When a top Ga atom (originally bonded to 3 N and 3 F) carrying 3 OCH3 (the surface has 3 F fewer) on GaN(0001) with three F for every four top Ga atoms (cell area 1.40 nm²) is calculated with r²SCAN+rVV10 (remark: a state may be metastable; the polar slab has an unscreened field), the Ga Bader charge is 1.82 e, the combined Bader charge of the ligands is -1.87 e, the Ga atom outward displacement is 0.01 Å, the shortest bond length between the Ga atom and the surface is 1.98 Å and the remaining back-bond count of the Ga atom to the surface is 3.

When hexagonal ZnO (P63mc) with Ce substituting for 2.78% of the Zn atoms (1.2×10²¹ cm⁻³) (periodic array of neutral dopants, at the undoped r2SCAN lattice, site symmetry m) is calculated with r²SCAN (remark: the same calculation in HSE06 missed its lab check; another form is close in energy, and other methods may prefer it), the Δm*_opt/m*_opt due to SOC (rigid-band undoped host, same electron count) is 0.0 %.

When a shorted capacitor of polar (Pca21) HfO2 (111) between Ru(0001) electrodes (6 cation planes thick, hcp Ru strained to fit the film, abrupt single-domain model, polarization counted from cubic fluorite, with 1/2 N added for each outermost cation at its top interface, polarized away from the top interface) is calculated with RPBE on r²SCAN+rVV10 geometries (remark: not checked against measurements), the top-interface n-type SBH change from its stoichiometric value is 0.35 eV.

When CH adsorbed on Al/Cu-terminated θ-CuAl2(101) is calculated with rev-vdW-DF2 (remark: this method missed its lab check), the E_form using CH₄ gas and H₂ gas as references is 1.64 eV.

When an O atom (bonded to 1 Ga and 2 Zn; to 1 Ga and 3 Zn without the defect; 3.46 Å from the defect) at interstitial H (charge -1; as H on metal; nearest metals Ga at 1.5 Å, Zn at 2.2 Å, Ga at 2.7 Å, Ga at 3.2 Å and Zn at 3.7 Å) in amorphous ternary oxide containing gallium and zinc in a mole ratio of 2 to 1 is calculated with r²SCAN (remark: not checked against measurements; a learned potential made the glass; usually not the lowest form at this charge; without the cell's charged background, about 0.2 eV higher per unit of positive charge; with the core hole its sign may differ), the O 1s binding energy shift in the initial-state approximation, relative to the O mean in the pristine film is -0.46 eV and the O 1s BE shift (initial state only, same atom, defective minus pristine) is -0.34 eV.

When In_Hf–Nb_Hf in monoclinic HfO₂ (total magnetic moment 1 μB for q = +1 and 0 μB for q = 0) is calculated with DD-r²SCAN + one-dimensional multiphonon theory with HSE06 coupling (remark: the host also self-traps holes; from an extrapolated curve; near or past the s-wave limit, so it only shows fast capture; such values missed their lab check badly, and real capture can be far faster), the hole capture cross-section σ_p at 300 K via direct multiphonon emission, defect charge q = 0 before capture is 5.7e-14 cm².

When CHOH on Cl-precovered Mo(321) (7.2 Cl/nm²) (A = 1.11 nm²) is calculated with rev-vdW-DF2, the d_min(C–Mo), adsorbate C to surface Mo is 2.15 Å, the d_min(O–Mo), adsorbate O to surface Mo is 2.22 Å, the r(C–H) within the adsorbate is 1.10 Å, the r(C–O) within the adsorbate is 1.47 Å and the r(O–H) within the adsorbate is 0.98 Å.

We ran r²SCAN+rVV10 on the reaction ZrH3* + F* + SiH4(g) → ZrH4* + SiH3F(g) at a top Zr atom (originally bonded to 6 F; already out on the surface, 6.4 Å from its lattice site) on fluorine-terminated m-ZrO₂(1̄11) with a F surface density of 18.0 nm⁻² (restructured surface, 1.33 nm² supercell) (remark: not checked against measurements; includes a rearrangement of the surface; the surface has many rebuilt forms, and lower ones may exist; the surface is metastable, as it has a lower form) and found that its reaction energy for uptake of the ligand is 0.98 eV.

We ran HSE06-D3(BJ) on r²SCAN+rVV10 geometries on a 6-layer stack of BN in Ab Ca Ab Bc Ca Ab stacking (registry given bottom first, anions in caps) (remark: not checked against measurements) and found that its electrostatic potential offset between vacuum plateaus (top minus bottom) is 355.0 mV and its OOP 2D polarization (positive when pointing up) is 3.143 pC/m.

We ran r²SCAN on an O atom (bonded to 1 In and 3 Zn; 2.70 Å from the defect) at interstitial H (charge +1; as a hydroxyl; nearest metals Zn at 2.4 Å, Zn at 2.4 Å, Zn at 2.5 Å, In at 2.7 Å and Zn at 2.7 Å) in amorphous In-Zn oxide (In:Zn = 1:5) (remark: such values missed their lab check; a learned potential made the glass) and found that its ¹⁷O quadrupole coupling constant (C_Q) is -2.46 MHz and its asymmetry parameter η of the electric field gradient tensor is 0.69.

When the reaction GeH3C4H9(g) → GeH2C4H9* + H* (dissociative adsorption) at neighbouring atoms of two dimers in one row (bare Ge and bare Ge) on 2×1 reconstruction of the clean Ge(001) surface (surface supercell of 2.56 nm²) is calculated with rev-vdW-DF2//r²SCAN+rVV10 (remark: not checked against measurements; a state with two lone dangling bonds may have a lower, spin-polarized form), the reaction energy relative to the separated reactants is -1.38 eV.

When an N vacancy with added F near the Si₃N₄/Si(001) interface (2.1 Å from interface 1 on the amorphous Si₃N₄ side) is calculated with HSE (remark: one site in one model), the total spin magnetic moment (q = -1) is 1 μB, the d(F–Si), shortest bond of the F atom, q = -1 is 1.615 Å, the IAO charge of the F atom, charge state -1 is -0.53 e and the highest Hirshfeld atomic spin density, on Si, q = -1 is 0.54 μB.

We ran PBEsol on r²SCAN geometries on vacancy-assisted Ir migration in orthorhombic MoN (#62) (on the Mo site, paired with a V_Mo, axes b < c < a) (remark: not checked against measurements; the perfect host can distort, which makes this less sure) and found that its impurity–vacancy binding energy (positive if attractive) is 0.57 eV.

When the Si(OH)₃-Ge(SiH₃)₃ + H₂O₂ reaction in water (Si–Ge bond oxidation, cluster model of SiGe) (microsolvated by 3 additional H2O, c(etchant) = 1 mol/L, oxidation in multiple steps) is calculated with r²SCAN-D4/SMD//B3LYP-D4 (remark: this method missed its lab check; the change with temperature is unreliable; ωB97M-V's barriers for Ge and SiGe are far above those from measured etch rates), the log10 k (Eyring, per bond, k in s⁻¹, 80 °C, 1 M etchant) is 3.2.

We ran HSE on O_i near the a-Al₂O₃/a-InGaZn₄O₇ interface (0.7 Å into the amorphous Al2O3 from interface 1, bonded to 1 Al + 3 Zn at charge +1, bonded to 1 Al + 1 Ga + 1 Zn at charge -2) (remark: one site in one model; a metastable level; the defect moves or rebonds away from this site; not converged with the cell's size; this method missed its lab check) and found that its E(0/-1) − E_V, with E_V of amorphous InGaZn₄O₇ is 1.47 eV, its E_c − E(0/-1), amorphous InGaZn₄O₇ is 1.01 eV, its E(0/-1) − E_V, with E_V of amorphous Al₂O₃ is 1.36 eV and its E_c − E(0/-1), amorphous Al₂O₃ is 4.08 eV.

When vacancy-assisted Fe migration in tetragonal Ru₂Al₃ (#139) (on the Al sublattice, in a pair with one Al vacancy) is calculated with optB86b-vdW on r²SCAN geometries (remark: the same calculation in r2SCAN missed its lab check; an upper bound), the activation energy of diffusion at a fixed vacancy concentration is 0.66 eV.